First-principles data

α-cristobalite SiO2(101) surface with 4.9 single silanol groups per nm², band of the rock of CH3 bonded to O (6 modes per cell) at the reacting site before the step O-Hf(OMe)3* + H2O → O-Hf(OH)(OMe)2* + MeOH (earlier: Hf(OMe)4 monomer binds at O-H and loses OMe as MeOH), cell covering 1.6 square nanometres by DFT-PBEsol (remark: not checked against measurements; rough, from few k-points) → in-plane infrared intensity Ix + Iy per cell 66 km/mol
bare Mo(110), band of the skeletal bend at C bonded to two C, Mo and N (mixed with the skeletal bend at CH bonded to two C and two Mo; the 2nd highest in wavenumber of 3 such; one mode per cell) at the reacting site after the step aniline → NHPh* + H* (aniline dissociates at a bond to H), 1.1 nm² cell by r2SCAN+rVV10 (remark: not checked against measurements; the product may have lower forms) → absolute IR intensity A per cell (E-field perpendicular to the surface) 0.3 km/mol
adsorbate-free Ru(0001), band of the symmetric C-H stretch of CH2 bonded to C and three Ru (one mode per cell) at the reacting site after the step ZnEt* → Zn* + Et* (earlier: ZnEt2 dissociates at its bond to Et), cell covering 1.0 square nanometres by r2SCAN+rVV10 (remark: not checked against measurements; the product may have lower forms) → absolute IR intensity A per cell (E-field perpendicular to the surface) 1.4 km/mol
Si(110) with adsorbed H covering the rest of the surface, band of the bend of SiH bonded to three Si (mixed with the bend of SiH bonded to Ge and two Si; 4 modes per cell) beside the reacting site before the step SiH2Cl2(g) → SiH2Cl* + Cl* (at two bonded surface atoms (bare Si and bare Ge)), cell covering 1.3 square nanometres by DFT-PBEsol (remark: not checked against measurements) → absolute IR intensity A per cell (E-field perpendicular to the surface) 2.3 km/mol
amorphous InGaZnO4 surface with 6.9 OH groups per nm², band of the Ga-O stretch of OH bonded to Ga and In (one mode per cell) at the reacting site after the step O-SiH2(NHtBu)* + H2O → O-SiH2(OH)* + tBuNH2 (earlier: SiH2(NHtBu)2 binds at O-H and loses NHtBu as tBuNH2), cell covering 1.2 square nanometres by rev-vdW-DF2 (remark: not checked against measurements; one small patch, and a learned potential made the glass; the product may have lower forms) → absolute IR intensity A per cell (E-field perpendicular to the surface) 2.7 km/mol
Si0.5Ge0.5(100), with OH on each dimer's Si and H on its Ge, on alternate sides of the row, band of the Ge-H stretch of GeH bonded to three Si (one mode per cell) at the reacting site after the step O-H* + HfCl4 → O-HfCl3* + HCl, 1.2 nm² cell by DFT-PBEsol (remark: not checked against measurements; one random arrangement of the alloy; the product may have lower forms) → absolute IR intensity A per cell (E-field perpendicular to the surface) 11 km/mol
OH/NH-terminated β-Si3N4(0001) (6.0 OH nm⁻², 6.0 NH nm⁻²), band of the bend of OH bonded to Si (one mode per cell) at the reacting site after the step O-H* + SiMe3(NMe2) → O-SiMe3* + HNMe2, cell covering 1.5 square nanometres by r2SCAN+rVV10 (remark: not checked against measurements; the product may have lower forms) → absolute IR intensity A per cell (E-field perpendicular to the surface) 0.0 km/mol
amorphous Al2O3 surface with 7.2 OH groups per nm², band of the bend of OH bonded to two Al (the 3rd highest in wavenumber of 4 such; one mode per cell) at the reacting site after the step O-H* + HfCl4 → O-HfCl3* + HCl, cell covering 1.1 square nanometres by rev-vdW-DF2 (remark: not checked against measurements; one small patch, and a learned potential made the glass; other bonds also changed, which the equation doesn't show; the product may have lower forms) → absolute IR intensity A per cell (E-field perpendicular to the surface) 31 km/mol
HfO2(001) (monoclinic, hydroxylated, 7.6 bridging OH/nm²), band of the Hf-Cl stretch of Cl bonded to two Hf (one mode per cell) at the reacting site after the step O-H* + HfCl4 → O-HfCl3* + HCl, cell covering 1.1 square nanometres by DFT-PBEsol (remark: not checked against measurements; the product may have lower forms; less sure, as it couples to atoms that were held; rough, from few k-points) → in-plane infrared intensity Ix + Iy per cell 140 km/mol
clean AlN(10-10) slab, band of the antisymmetric C-H stretch of CH3 bonded to N (mixed with the C-H stretch of CH3 bonded to N; the 3rd highest in wavenumber of 3 such; 2 modes per cell) at the reacting site after the step Hf(NMe2)4 → Hf(NMe2)3* + NMe2*, cell covering 0.9 square nanometres by rev-vdW-DF2 (remark: not checked against measurements; the product may have lower forms) → absolute IR intensity A per cell (E-field perpendicular to the surface) 31 km/mol
adsorbate-free Ir(111), band of the rock of CH3 bonded to C (the 3rd highest in wavenumber of 3 such; 4 modes per cell) at the reacting site after the step ZnEt2 → ZnEt* + Et*, cell covering 1.0 square nanometres by DFT-PBEsol (remark: not checked against measurements; the product may have lower forms) → absolute IR intensity A per cell (E-field perpendicular to the surface) 1.8 km/mol
adsorbate-free Al(111), band of the rock of CH3 bonded to Si (mixed with the antisymmetric Si-C stretch of CH3 bonded to Si; the 2nd highest in wavenumber of 3 such; 2 modes per cell) at the reacting site after the step SiMe3(NMe2) → SiMe3* + NMe2*, cell covering 1.1 square nanometres by r2SCAN+rVV10 (remark: not checked against measurements; the product may have lower forms) → absolute IR intensity A per cell (E-field perpendicular to the surface) 0.2 km/mol
clean Si0.25Ge0.75(001)(2×1), band of the Si-H stretch of SiH bonded to two Ge and Si (one mode per cell) at the reacting site after the step GeH4(g) → GeH3* + H* (at the two atoms of one dimer (bare Si and bare Si)), cell covering 2.5 square nanometres by DFT-PBEsol (remark: not checked against measurements; the product may have lower forms) → absolute IR intensity A per cell (E-field perpendicular to the surface) 21 km/mol
adsorbate-free Rh(111), band of the symmetric C-H stretch of CH2 bonded to C and Rh (mixed with the antisymmetric C-H stretch of CH3 bonded to C; symmetric C-H stretch of CH3 bonded to C; one mode per cell) at the reacting site after the step ZnEt2 → ZnEt* + Et*, cell covering 1.0 square nanometres by r2SCAN+rVV10 (remark: not checked against measurements; the product may have lower forms) → absolute IR intensity A per cell (E-field perpendicular to the surface) 5.1 km/mol
anatase TiO2(001) bearing 4.7 terminal OH per nm², band of the Ti-O stretch of OH bonded to Ti (the lower in wavenumber of 2 such; 3 modes per cell), cell covering 1.3 square nanometres by r2SCAN+rVV10 (remark: not checked against measurements; the real surface's full reconstruction is left out) → absolute IR intensity A per cell (E-field perpendicular to the surface) 42 km/mol
(2×1) Ge(001) with Cl termination everywhere else, band of the antisymmetric Si-H stretch of SiH3 bonded to Ge (2 modes per cell) at the reacting site after the step SiH4(g) → SiH3* + H* (at the two atoms of one dimer (bare Ge and bare Ge)), cell covering 2.6 square nanometres by DFT-PBEsol (remark: not checked against measurements; the product may have lower forms) → absolute IR intensity A per cell (E-field perpendicular to the surface) 0.9 km/mol